Formula	Method	Remark	Exchange rate per path with a surface atom at 25 °C [s⁻¹]	Exchange rate per path with a surface atom at 100 °C [s⁻¹]	Exchange rate per path with a surface atom at 250 °C [s⁻¹]	Exchange rate per path with a surface atom at 400 °C [s⁻¹]
a single Al adatom on Ag(111) under 3% of biaxial compression	transition-state theory on RPBE with r²SCAN+rVV10's prefactor	not checked against measurements; the prefactor is assumed, and may be tenfold off	950000	1.8e+07	5.4e+08	3.5e+09